Computed values

With r2SCAN + spin-orbit coupling, we obtain for triclinic Hf7CaO15 (P1, triclinic) a hole-band spin splitting of 0.00 meV, a spin-splitting energy ΔE (CB) of 20 meV and a spin-splitting strength α in the conduction band of 0.12 eV Å.
With r2SCAN+rVV10, we obtain for TlSrLaCl6 (P-31c) an average volume per atom of 34.0 Å^3/atom.
Calculations on tetragonal HfCu4Te4 (I-42m, tetragonal) with r2SCAN+rVV10 yield a theoretical energy gap of 1.37 eV.
With r2SCAN+rVV10, we obtain for Bi3Te2Se2 (C2/m) an Im ε_inter at ħω = 3 eV of 23 and an Im ε_inter at ħω = 5 eV of 3.0.